{"compound": "Fe1 Sb3 Zr5", "space_group": "P6_3/mcm", "method": "PBEsol+DMFT", "largest screened d-shell local moment in the paramagnetic phase [Bohr magnetons]": 1.150, "largest instantaneous d-shell magnetic moment [Bohr magnetons]": 2.030}
{"compound": "CuAl2-type iron distannide", "system": "Re_{Fe}, on 1 of 8 sublattice sites", "method": "PBEsol+DMFT", "remark": "not the ground state", "largest screened d-shell local moment in the paramagnetic phase [Bohr magnetons]": 1.899, "largest instantaneous d-shell magnetic moment [Bohr magnetons]": 2.334}